Compound & Space group & Theory & Volume [Å³/atom] \\
\hline
SnSrLi$_{2}$Te$_{2}$Se$_{2}$ & Fmm2, #42 & LDA & 26.2 \\
LuBa$_{2}$O$_{3}$F & P4/nmm, #129 & r2SCAN & 18.0 \\
TaNb3Au & Cmmm & BEEF-vdW & 18.2 \\
Zn$_{2}$AgCa & R$\bar{3}$m, #166 & PBEsol & 20.5 \\